crystal & space group & system & theory & remark & result \\
\hline
rhombohedral CrCl3 & R-3 & sheet, 1 layer & LDA & - & effective mass of electrons 1.65 mₑ \\
ZrMo2O8 & P-3m1 & sheet, 3 layers & PBE0@PBE & - & calculated minimum direct band gap 5.732 eV \\
Li2CuVS4 (lithium copper vanadium sulfide) & P-42m, No. 111 & - & BLYP & - & formation energy -1.09 eV atom⁻¹ \\
GeBi2S2Te2 & R3m, No. 160 & atomically thin sheet, 2-layer stack & rev-vdW-DF2 & doubtful & work function φ 5.52 eV \\